Simulation summary

Formula, Space group, Case, Theory, Remark, Result, experiment
BiRbK2F6, R3, +1% biaxial strain in the (11-20) plane, DFT (r2SCAN), -, E(ε) − E(0) 0.380 meV atom⁻¹; average of the two in-plane principal stresses (tension taken as positive) 0.296 GPa, -
Fe3Rh2, I4/mmm, -, SOGGA, -, volume per atom 12.5 Å³/atom, -
MgKSb, P63/mmc, -, hybrid DFT (HSE06), -, calculated Eg^dir 1.582 eV, -
thortveitite-type scandium pyrogermanate, -, -, hybrid DFT (HSE06), -, formation energy -2.72 eV/atom, -
VZrTiSe6, R3, on the lattice of TiZrSnSe6, optB88-vdW, -, DOS within ~0.2 eV of EF 0.672 states/eV per atom; spin polarization near the Fermi level 81.50 %; largest atomic spin magnetic moment 1.497 μ_B, -
ZnAlBO4, I-4, at 4 GPa, DFT (PBEsol), -, static relative permittivity 6.9, -
BaCd2PtSi, I4mm, -, DFT (PBEsol), -, volume per atom 22.9 Å³/atom, -
MgCaSrTe3, C2/c, -, DFT (r2SCAN), -, volume per atom 32.2 Å³/atom, -
copper aluminum disulfide, P63/mmc, -, hybrid DFT (HSE06), -, calculated Eg 2.44 eV, CuAlS2 (chalcopyrite): band gap 3.5 eV (approximate)
Ga2Cd3ZnSr2Si2, C2, -, DFT (PBEsol), -, formation energy -0.34 eV/atom, -
Cu2ZnHfSe4, I-42m, -, DFT (r2SCAN), without LO-TO splitting, highest-frequency Γ mode without LO–TO splitting 238 1/cm, -
Ga5N3As2, R3m, -, PET-OMat-S (machine-learned potential), -, softest optical mode frequency at q = 0 (negative if unstable) 63.18 1/cm, -
AlGaIn3N5, R3m, "+3% biaxial strain in the (10-10) plane, other dimensions held", PET-OMat-S (machine-learned potential), -, softest optical mode frequency at q = 0 (negative if unstable) 61.56 1/cm, -
FeGa2Se4, I-42m, -, DFT (PBEsol), -, net spin moment 0.00 μB/atom, -
Au8TaSc, P4/m, -, PET-MAD-S 1.6 (machine-learned potential), -, modulus of rigidity (Hill average) 34.74 GPa; E_Hill 95.76 GPa; frequency of the highest optical mode at Γ in the computed cell 203.8 1/cm; alloy formation enthalpy from the I4/m parent compounds TaAu4 and ScAu4 -6.734 meV atom⁻¹; ν_VRH 0.378; polycrystalline longitudinal sound velocity 3.228 km s⁻¹, -
Co2PtNi5, I4/mmm, -, hybrid DFT (HSE06), doubtful: the cell isn't fully relaxed, calculated Eg 0.00 eV, -
AgSb2Sn, P4mm, -, DFT (r2SCAN), -, DOS within ~0.2 eV of EF 0.514 states/eV per atom; average electron speed at the Fermi level 8.962 10⁵ m/s, -
TlCdRhBr6, P312, on the lattice of TlCdRhCl6, hybrid DFT (HSE06), -, average nearest-neighbour interatomic distance 2.563 angstrom; average distance from the Br site to its 2 nearest neighbors 2.584 angstrom, -
RaInO6I, P312, -, PET-MAD-S 1.6 (machine-learned potential), -, volume per atom 16.6 Å³/atom, -
Mg2PN3, Cmc21, "+2% biaxial strain in the (100) plane, other dimensions held", PET-MAD-S 1.6 (machine-learned potential), -, E(ε) − E(0) 9.087 meV atom⁻¹; average of the two in-plane principal stresses (tension taken as positive) 6.530 GPa, -
AlCdSbSe, R3m, "-3% biaxial strain in the (0001) plane, other dimensions held", hybrid DFT (HSE06), without LO-TO splitting, highest-frequency Γ mode without LO–TO splitting 364 1/cm, -
ordered CdSe0.5Te0.5, Pmn21, -, DFT (PBEsol), -, softest optical mode frequency at q = 0 (negative if unstable) 31.98 1/cm; Tr(κL)/3 at 300 K 4.555 W/mK; direction-averaged lattice contribution to the thermal conductivity at 300 K with every element isotopically pure 4.603 W/mK, -
MgSrPdAg, R3m, -, DFT (r2SCAN), -, in-plane ρλ product 14.26 10⁻¹⁶ Ω m²; (ρλ)_c 22.28 10⁻¹⁶ Ω m², -
TiPdGe, P-62m, +1.2% biaxial strain in the (0001) plane, DFT (PBEsol), -, softest optical mode frequency at q = 0 (negative if unstable) 83.88 1/cm, -
PdNiRh4La2B2, I4/mmm, -1.5% uniaxial strain along [001], r2SCAN+rVV10+SOC, -, DOS within ~0.2 eV of EF 0.140 states/eV per atom; E(ε) − E(0) 2.439 meV atom⁻¹; uniaxial stress (tension positive) -3.496 GPa, -
PbRaSe2, R-3m, -, optB88-vdW, -, formation energy -1.30 eV/atom, -
AgTi6Te2, P-62m, -, DFT (PBEsol), -, electrical resistivity at 300 K 75.8 micro-ohm cm, -
In2GaAlP4, R3m, -, DFT (r2SCAN), -, softest optical mode frequency at q = 0 (negative if unstable) 49.01 1/cm; Tr(κL)/3 at 300 K 36.50 W/mK; in-plane (⊥ c) lattice thermal conductivity at 300 K 41.09 W/mK; direction-averaged lattice contribution to the thermal conductivity at 300 K with every element isotopically pure 37.00 W/mK, -
Al4TeSeS2, R3m, at 2 GPa, r2SCAN+D3(BJ), -, softest optical mode frequency at q = 0 (negative if unstable) 30.23 1/cm, -
MgAgAl4, C2/m, +0.8% biaxial strain in the (001) plane, DFT (PBEsol), without LO-TO splitting, highest-frequency Γ mode without LO–TO splitting 308 1/cm, -
Al3Cu2Mo3, P3m1, on the lattice of Ta3Cu2Al3, DFT (r2SCAN), -, DOS within ~0.2 eV of EF 0.675 states/eV per atom, -
In5NP2As2, R3m, at 3 GPa, DFT-LDA, -, volume per atom 23.0 Å³/atom, -